Computed values

Q: What does r2SCAN with spin–orbit coupling + Boltzmann transport with a constant mean free path give for SrNiSi3 [I4mm] (r2SCAN structure) (remark: the same calculation in r2SCAN missed its lab check)?
A: The 1/(e·abs(mean R_H)) at 295 K is 5.52 ×10²² cm⁻³ and the Hall mobility at 295 K divided by the mean free path in nm is 0.737 cm²/(V s).

Task: estimate the r2SCAN + defect scattering theory result for Cl substituting for Si (Cl_Si) in pentamolybdenum trisilicide (Mo5Si3) [I4/mcm] (silicon site, Wyckoff 4a) (remark: not checked against measurements; may not be converged with the cell's size; another form has nearly the same energy).
Answer: direction-averaged residual resistivity per atomic percent in the dilute limit 14.2 μΩ cm per at.%, a-axis residual resistivity per atomic percent in the dilute limit 12.1 μΩ cm per at.% and dilute-limit defect resistivity per at.% for current along c 18.5 μΩ cm per at.%

Task: estimate the CCSD(T)//ωB97X-D3(BJ) result for the gas-phase dissociative ionization e⁻ + TaCl2(NMe2) → TaCl2⁺ + NMe2 + 2 e⁻ (remark: not checked against measurements; a ground state's spin is unsure).
Answer: thermodynamic energy threshold E_thr at 0 K 11.92 eV

Q: What does r²SCAN give for an O atom (bonded to 4 Ga at 1.85 to 2.06 Å) in amorphous Ga2O3 (defect-free, quenched sample 3) (remark: such values missed their lab check; a learned potential made the glass)?
A: The ¹⁷O QCC (C_Q) is 3.16 MHz and the asymmetry parameter of the nuclear quadrupole interaction is 0.85.

Task: estimate the HSE06-D3(BJ)//r2SCAN+rVV10 result for the reaction H* + H* → H2(g) (recombinative desorption) at the two atoms of one dimer (Si-H and Si-H) on fully strained Si0.75Ge0.25(001)-(2×1) on the Si lattice, H-covered, in-plane strain −1.0% (periodic surface cell, 2.36 nm²) (remark: r2SCAN+rVV10 missed its lab check on barriers; one random arrangement of the alloy).
Answer: activation barrier 2.64 eV and reverse barrier from the adsorbed products 0.56 eV

Task: estimate the r²SCAN result for an O atom (bonded to 2 In and 2 Ga; 3.41 Å from the defect) at an O vacancy (charge 0; the missing O was bonded to 3 In and 1 Zn; nearest metals In at 1.5 Å, In at 2.0 Å, In at 2.4 Å, Zn at 2.5 Å and Zn at 3.1 Å) in a-InGaZnO4 (remark: such values missed their lab check; a learned potential made the glass).
Answer: ¹⁷O QCC (C_Q) 2.46 MHz and asymmetry parameter of the nuclear quadrupole interaction 0.40

Task: estimate the r²SCAN result for ZrO2:Er (Pca2₁, 6.25% cation-site substitution, 1.56% of O sites vacant for charge balance) ((001)-oriented film, ε = 0% (biaxial), one Zr30Er2O63 special quasirandom structure, monodomain, x1 along the long cell axis, x3 along P referenced to fluorite) (remark: not checked against measurements).
Answer: piezoelectric modulus e33 -1.28 C/m2, piezoelectric modulus e31 -1.50 C/m2, piezoelectric modulus e32 -1.73 C/m2, piezoelectric modulus e15 -0.22 C/m2 and piezoelectric modulus e24 0.71 C/m2

Q: What does RPBE//r2SCAN+rVV10 give for the reaction 1/2 F2(g) → F(surface) on clean Cu(110) surface after uptake of 5.6 F atoms/nm² (0.72 nm^2 surface supercell) (remark: r2SCAN+rVV10 missed its lab check)?
A: The mean energy change of the reaction on going from zero to this coverage is -2.83 eV and the avg. reaction energy, initial coverage 2.8 nm⁻², final coverage as stated is -2.79 eV.

Q: What does PBEsol + defect scattering theory give for N in an interstitial position (N_i) in niobium trialuminide (Al3Nb) [I4/mmm] (Al3Ti-type structure) (remark: not checked against measurements; only the initial slope, as a whole at.% may add far less)?
A: The direction-averaged residual resistivity per atomic percent in the dilute limit is 93.9 μΩ cm per at.%.

Q: What does r²SCAN give for antimony-doped R3m InGaZnO4 with a dopant concentration of 3.1×10²¹ cm⁻³ (25% of the zinc sites) (layered Ga/Zn ordering, periodically repeated neutral impurities of C_s symmetry, r2SCAN lattice of the pure host crystal, spin-orbit coupling not included) (remark: not checked against measurements; its carriers are neither clearly free nor bound; the valence band edge is ill-defined)?
A: The calculated mean in-gap impurity-band position ⟨E_IB⟩ − E_VBM is 1.22 eV, the calculated offset from the valence band maximum to the bottom of the in-gap dopant band is 0.37 eV, the calculated upper edge of the in-gap impurity band relative to the VBM is 1.51 eV, the degree of filling of the impurity band in the forbidden gap is 100 %, the Sb site-projected character of the impurity band (IB) within the bandgap is 29 % and the contribution from the neighbours of Sb to the impurity band in the band gap is 51 %.

Task: estimate the rev-vdW-DF2 result for the band of the Si-O stretch of O bonded to Hf and Si (mixed with the Hf-O stretch of O bonded to Hf and Si; one mode per cell) at the reacting site before the step O-HfCl3* + N2H4 → O-HfCl2(NHNH2)* + HCl (earlier: HfCl4 binds at O-H and loses Cl as HCl) on hydroxylated (101) face of α-cristobalite SiO2 with 4.9 OH nm⁻² present as single silanols (supercell cross-section 1.6 nm²) (remark: not checked against measurements).
Answer: out-of-plane IR intensity per cell 350 km/mol

Q: What does optB88-vdW//r2SCAN+rVV10 give for the reaction [C6H6N]* + Mo(C6H6)2 → [C6H6N]Mo(C6H6)* + C6H6 at a full inhibitor layer of aniline (bound by aniline → C6H6N* + ½ H2; 4.5 per nm²), less one molecule per cell, on pristine TiN(100) (simulation cell cross-section 1.78 nm²) (remark: not checked against measurements; a structure isn't fully relaxed; other bonds change too)?
A: The reaction energy to the fully separated products, referenced to the separated reactants is 1.15 eV.

Task: estimate the r²SCAN result for heavily indium-doped 3C-SiC (F-43m) with 0.926% carbon-site substitution (4.5×10²⁰ cm⁻³) (regularly spaced neutral dopants, constrained to the pristine r2SCAN cell, no SO coupling) (remark: not checked against measurements).
Answer: scattering potential of the dopant for valence band holes (product of cell volume and r.m.s. matrix element, wave vector change 0.48 Å⁻¹, 0.05 eV from the band edge) 76 eV Å³

Task: estimate the r2SCAN-D4//ωB97X-D3(BJ) result for the gas-phase ion-pair dissociation e⁻ + MoSCl4 → MoCl4⁺ + S⁻ + e⁻ (remark: not checked against measurements).
Answer: thermodynamic energy threshold E_thr at 0 K 9.57 eV

Q: What does PBEsol give for tantalum trialuminide (TaAl3) [I4/mmm] (D022 structure, in shear on (010) along [100], other stresses relaxed)?
A: The shear force per unit deformed area at 21% shear strain is 22.7 GPa, the shear force per unit deformed area at 24.5% shear strain is 23.4 GPa and the shear force per unit deformed area at 28% shear strain is 22.8 GPa.

Q: What does r²SCAN give for the asymmetric 22° grain boundary (10 -9 -1 7)/(5 -11 6 7) in hcp Ru (remark: not checked against measurements)?
A: The γ_GB is 2.03 J/m².

Q: What does HSE06 give for As on O's site in α-quartz GeO2 [P3121] (remark: not checked against measurements)?
A: The FWHM at 300 K of the luminescence from hole capture by a centre of charge -1 is 0.67 eV.

Task: estimate the LAK ΔSCF on r2SCAN geometries result for a Ga atom (with a share of the trapped electrons; neighbours O at 1.87, 1.90 and 1.94 Å; nearest metal Ga at 2.38 Å; 2.24 Å from the defect) at interstitial H (charge -1; as a hydroxyl; nearest metals Ga at 2.2 Å, Ga at 2.4 Å, Zn at 2.4 Å, Zn at 2.6 Å and Zn at 2.7 Å) in a-GaZnO (Ga:Zn = 1:1) (remark: not checked against measurements; a learned potential made the glass; metals trap two of the electrons, and in HSE06 such forms are almost never as stable as charge +1; includes a lasting rearrangement of the glass; without the cell's charged background, about 0.2 eV higher per unit of positive charge).
Answer: gallium 2p core-level binding energy minus its mean value in the film without defects -0.19 eV

Q: What does HSE06 + transition-state theory with a kT/h prefactor give for an O vacancy near the a-Al2O3/c-In2O3(001) (bixbyite) interface (5.2 Å into the amorphous Al2O3 from interface 1, total charge 0, reaction: the O vacancy + H2 → 2 H on its cations) (remark: one path at one site in one model; not checked against measurements)?
A: The log10 k_f (k_f in s⁻¹, ZPE-corrected) at 125 °C is 3.1, the log10 k_f (k_f in s⁻¹, ZPE-corrected) at 400 °C is 7.3, the log10(k_rev/s⁻¹) with zero-point energy correction at 125 °C is -15.1 and the log10(k_rev/s⁻¹) with zero-point energy correction at 400 °C is -3.5.

Task: estimate the r2SCAN+rVV10 result for a slab model of the tetragonal Hf0.5Zr0.5O2 (100) surface (P42/nmc, free-standing, 8 cation layers) (orientation given in the axes of a 3.6 × 3.6 × 5.2 Å cell, Hf planes alternating with Zr planes, 5 H2O per surface, in-plane cell area 37 Å²) (remark: not checked against measurements; some molecules are loosely bound and turn easily; sensitive to the arrangement of H).
Answer: cation layer 7 effective coordination number (layers numbered from the higher-vacuum-level side) 7.1 and cation layer 8 effective coordination number (layers numbered from the higher-vacuum-level side) 6.3

Task: estimate the r²SCAN result for antipolar o-ZrO2 (Pbca) with 3.12% Ca cation substitution compensated by 1.56% vacancies on the O sublattice (epitaxially strained to the (001) plane of the polar phase at 0% biaxial strain, in its own lowest-energy orientation, single Zr31CaO63 SQS) (remark: not checked against measurements).
Answer: total energy difference with respect to the Pca2_1 ferroelectric film -7.2 meV per formula unit

Task: estimate the rev-vdW-DF2 result for a vacancy of Sn beside a vacancy of S in free-standing monolayer 1T-SnS2 (remark: one charge is never the lowest in HSE06 (negative U); such values missed their lab check).
Answer: (0/-1) acceptor level above the valence band 1.96 eV, (0/-1) acceptor level below the conduction band -0.48 eV and vacuum-aligned ε(0/-1) -4.99 eV

Q: What does HSE06 on r2SCAN geometries give for the prismatic-plane stacking fault on (11-20) in indium(III) phosphide (InP) [P6_3mc] (1/2[1-101] translation across the fault plane) (remark: not checked against measurements)?
A: The planar fault energy is 386 mJ/m².

Q: What does PBEsol give for GaN in the layered hexagonal phase, with the layers constrained to be flat (in-plane lattice fixed to that of wurtzite (0001) at +2% biaxial strain) (remark: not checked against measurements)?
A: The ΔE vs. wurtzite film is 464.2 meV per formula unit.